{"compound": "cubic Y6InBiO2", "space_group": "Fm-3m, No. 225", "system": "ε_[110] = -0.5%, uniaxial", "method": "DFT-PBEsol", "DOS near EF (about ±0.2 eV) [states/eV per atom]": 0.887, "strain energy Es [meV atom⁻¹]": 0.146, "uniaxial stress σ (positive in tension) [GPa]": -0.468}
{"compound": "hexagonal Ti2InN", "space_group": "P63/mmc, No. 194", "method": "DFT-PBEsol", "DOS near EF (about ±0.2 eV) [states/eV per atom]": 0.564}
{"compound": "PdZn2", "space_group": "Fm-3m", "method": "DFT-PBEsol", "DOS near EF (about ±0.2 eV) [states/eV per atom]": 0.314, "Fermi velocity averaged over the Fermi surface [10⁵ m/s]": 10.80}
{"compound": "Co5Al3", "space_group": "Im-3m", "method": "hybrid DFT (HSE06)", "DOS near EF (about ±0.2 eV) [states/eV per atom]": 0.443, "spin polarisation of the electronic states near the Fermi level [%]": -45.25, "GH [GPa]": 81.72, "VRH-averaged elastic modulus E [GPa]": 180.5, "single-crystal elastic constant C11 [GPa]": 129.1, "single-crystal elastic constant C12 [GPa]": 49.50}
{"compound": "trigonal VPt2S5Se", "space_group": "P3m1, No. 156", "method": "DFT (LDA)", "DOS near EF (about ±0.2 eV) [states/eV per atom]": 0.235, "spin polarisation of the electronic states near the Fermi level [%]": 52.69, "largest atomic spin magnetic moment [Bohr magnetons]": 0.992}
{"compound": "orthorhombic SrCa2Ga4", "space_group": "Immm, No. 71", "system": "under biaxial strain of +2.4% in the (001) plane", "method": "hybrid DFT (HSE06)", "DOS near EF (about ±0.2 eV) [states/eV per atom]": 0.404, "strain energy Es [meV atom⁻¹]": 8.846, "direction-averaged in-plane stress σip (positive for tension) [GPa]": 2.067}
{"compound": "monoclinic SnPtS2Te2", "space_group": "P2/m, No. 10", "method": "rVV10", "remark": "doubtful: it relaxed to a cell whose proportions differ from the given one's by over 8%", "DOS near EF (about ±0.2 eV) [states/eV per atom]": 0.236, "GH [GPa]": 19.86, "VRH-averaged elastic modulus E [GPa]": 51.02, "Hill-averaged Poisson ratio": 0.284, "isotropic aggregate VP [km/s]": 3.126, "shear sound speed (polycrystalline) [km/s]": 1.716}
{"compound": "orthorhombic TiW2Pt", "space_group": "Ama2, No. 40", "method": "DFT (r2SCAN)", "DOS near EF (about ±0.2 eV) [states/eV per atom]": 0.871}
{"compound": "monoclinic CuPdAg4", "space_group": "C2/m, No. 12", "method": "r2SCAN+SOC", "DOS near EF (about ±0.2 eV) [states/eV per atom]": 0.288}
{"compound": "orthorhombic Ta6NiPt3", "space_group": "Amm2, No. 38", "system": "under biaxial strain of -1.5% in the (100) plane", "method": "DFT-PBEsol", "DOS near EF (about ±0.2 eV) [states/eV per atom]": 0.740, "strain energy Es [meV atom⁻¹]": 9.843, "direction-averaged in-plane stress σip (positive for tension) [GPa]": -6.812}
{"compound": "tetragonal MoPtAl2", "space_group": "P4/mmm, No. 123", "method": "DFT (r2SCAN)", "DOS near EF (about ±0.2 eV) [states/eV per atom]": 0.680, "Fermi velocity averaged over the Fermi surface [10⁵ m/s]": 3.269}
{"compound": "trigonal B3N2As", "space_group": "P3m1, No. 156", "system": "pressurized to 2 GPa", "method": "hybrid DFT (HSE06)", "DOS near EF (about ±0.2 eV) [states/eV per atom]": 0.057}
{"compound": "orthorhombic V2BC", "space_group": "Amm2, No. 38", "system": "at the lattice parameters of Ti2BC", "method": "hybrid DFT (HSE06)", "DOS near EF (about ±0.2 eV) [states/eV per atom]": 0.443, "Fermi velocity averaged over the Fermi surface [10⁵ m/s]": 4.451}
{"compound": "inverse Heusler Mn2FeAl", "method": "rev-vdW-DF2+SOC", "remark": "doubtful", "DOS near EF (about ±0.2 eV) [states/eV per atom]": 1.216, "largest atomic spin magnetic moment [Bohr magnetons]": 2.220, "largest orbital moment magnitude on any atom [Bohr magnetons]": 0.034}
{"compound": "tetragonal CaCuSi3", "space_group": "I4mm, No. 107", "method": "r2SCAN+SOC", "DOS near EF (about ±0.2 eV) [states/eV per atom]": 0.183}
{"compound": "A15 V3Pt", "space_group": "Pm-3n, No. 223", "system": "under biaxial strain of +1.6% in the (001) plane", "method": "DFT-PBEsol", "DOS near EF (about ±0.2 eV) [states/eV per atom]": 1.446, "strain energy Es [meV atom⁻¹]": 9.916, "direction-averaged in-plane stress σip (positive for tension) [GPa]": 7.116}
{"compound": "cubic Mn3Ru", "space_group": "Pm-3m, No. 221", "method": "r2SCAN+SOC", "remark": "doubtful: a missing or small moment may come from starting with too little spin, or none", "DOS near EF (about ±0.2 eV) [states/eV per atom]": 1.468}
{"compound": "trigonal Ru5IrNi3", "space_group": "P31m, No. 157", "method": "r2SCAN+rVV10", "DOS near EF (about ±0.2 eV) [states/eV per atom]": 1.341}
{"compound": "ZnVN2", "space_group": "R-3m", "method": "DFT (LDA)", "DOS near EF (about ±0.2 eV) [states/eV per atom]": 0.585, "Fermi velocity averaged over the Fermi surface [10⁵ m/s]": 2.893}
{"compound": "monoclinic NbIn", "space_group": "P21/m, No. 11", "method": "MS2", "DOS near EF (about ±0.2 eV) [states/eV per atom]": 0.411, "Fermi velocity averaged over the Fermi surface [10⁵ m/s]": 3.914}
{"compound": "trigonal BaSrCu2Si2", "space_group": "P-3m1, No. 164", "method": "N12", "DOS near EF (about ±0.2 eV) [states/eV per atom]": 0.700}
{"compound": "RhCu2", "space_group": "P-3m1", "method": "optB88-vdW", "DOS near EF (about ±0.2 eV) [states/eV per atom]": 0.875, "Fermi velocity averaged over the Fermi surface [10⁵ m/s]": 3.593, "Drude plasma energy ħω_p averaged over directions [eV]": 6.575, "ωp (basal plane) [eV]": 6.824, "intraband plasma frequency ωp (E ∥ c) [eV]": 6.046, "orientation-averaged ρλ product [10⁻¹⁶ Ω m²]": 7.163}
{"compound": "tetragonal TiAgZnCd", "space_group": "P4mm, No. 99", "method": "LAK", "DOS near EF (about ±0.2 eV) [states/eV per atom]": 0.675, "Fermi velocity averaged over the Fermi surface [10⁵ m/s]": 4.014}
{"compound": "orthorhombic B2NAs", "space_group": "Pmn21, No. 31", "method": "WC", "DOS near EF (about ±0.2 eV) [states/eV per atom]": 0.038}
{"compound": "trigonal TaVCSe2", "space_group": "P3m1, No. 156", "method": "rVV10", "DOS near EF (about ±0.2 eV) [states/eV per atom]": 0.246, "GH [GPa]": 44.00, "VRH-averaged elastic modulus E [GPa]": 109.0, "single-crystal elastic constant C11 [GPa]": 236.3, "single-crystal elastic constant C12 [GPa]": 49.19, "single-crystal elastic constant C13 [GPa]": 21.27}
{"compound": "tetragonal RuPdSi2", "space_group": "P4/mmm, No. 123", "method": "DFT-PBEsol", "DOS near EF (about ±0.2 eV) [states/eV per atom]": 0.434, "Fermi velocity averaged over the Fermi surface [10⁵ m/s]": 5.253, "GH [GPa]": 57.78, "VRH-averaged elastic modulus E [GPa]": 159.3, "single-crystal elastic constant C11 [GPa]": 322.4, "single-crystal elastic constant C12 [GPa]": 157.7}
{"compound": "orthorhombic NiAu2Ga", "space_group": "Pmmm, No. 47", "method": "WC", "DOS near EF (about ±0.2 eV) [states/eV per atom]": 0.606, "Fermi velocity averaged over the Fermi surface [10⁵ m/s]": 5.022}
{"compound": "rhombohedral SrY2P", "space_group": "R-3m, No. 166", "system": "at the lattice parameters of CaY2P", "method": "TPSS", "DOS near EF (about ±0.2 eV) [states/eV per atom]": 1.021, "Fermi velocity averaged over the Fermi surface [10⁵ m/s]": 2.262}
{"compound": "alpha-tantalum hemicarbide", "system": "strained +3.6% in shear between [11-20] and [1-100]", "method": "WC", "DOS near EF (about ±0.2 eV) [states/eV per atom]": 0.244}
{"compound": "hexagonal germanium diselenide", "space_group": "P63mc, No. 186", "system": "under biaxial strain of -3% in the (0001) plane", "method": "r2SCAN+rVV10", "DOS near EF (about ±0.2 eV) [states/eV per atom]": 0.207, "strain energy Es [meV atom⁻¹]": 23.27, "direction-averaged in-plane stress σip (positive for tension) [GPa]": -5.715}
{"compound": "Rb2AgF5", "space_group": "P4/mmm", "method": "DFT (r2SCAN)", "DOS near EF (about ±0.2 eV) [states/eV per atom]": 0.656}
{"compound": "tetragonal Ti3W5", "space_group": "I-4m2, No. 119", "method": "hybrid DFT (HSE06)", "DOS near EF (about ±0.2 eV) [states/eV per atom]": 0.836}